[HSE06 on r²SCAN geometries] amorphous indium-zinc oxide (2:1 In:Zn), O atom (bonded to 3 In; 3.70 Å from the defect) at an O vacancy holding one H (charge +1; as H on metal; the missing O was bonded to 4 In; nearest metals In at 2.1 Å, In at 2.2 Å, In at 2.6 Å, In at 3.0 Å and In at 3.5 Å) (remark: such values missed their lab check; a learned potential made the glass): C_Q (e²qQ/h) of ¹⁷O = 2.53 MHz
[r²SCAN] non-crystalline In–Ga–Zn oxide with [In]:[Ga]:[Zn] = 1:1:2, O atom (bonded to 3 In and 1 Zn at 2.00 to 2.31 Å), defect-free, quenched sample 4 (remark: such values missed their lab check; a learned potential made the glass): C_Q (e²qQ/h) of ¹⁷O = -3.30 MHz, ηQ = 0.63
[HSE06 on r²SCAN geometries] amorphous indium-zinc oxide (5:1 In:Zn), O atom (bonded to 3 In and 1 Zn; 3.67 Å from the defect) at interstitial H (charge +1; as a hydroxyl; nearest metals In at 2.6 Å, In at 2.7 Å, In at 2.9 Å, In at 3.0 Å and In at 3.2 Å) (remark: such values missed their lab check; a learned potential made the glass): C_Q (e²qQ/h) of ¹⁷O = -2.22 MHz
[HSE06 on r²SCAN geometries] amorphous InGaZnO4, O atom (bonded to 1 In and 2 Ga; 2.88 Å from the defect) at an O vacancy holding one H (charge -1; as H on metal; the missing O was bonded to 1 Ga and 3 Zn; nearest metals Zn at 1.8 Å, Zn at 1.9 Å, Zn at 2.0 Å, Ga at 3.0 Å and In at 3.3 Å) (remark: such values missed their lab check; a learned potential made the glass; it may ionize in a larger cell; metals trap two of the electrons, and in HSE06 such forms are almost never as stable as charge +1): C_Q (e²qQ/h) of ¹⁷O = 5.94 MHz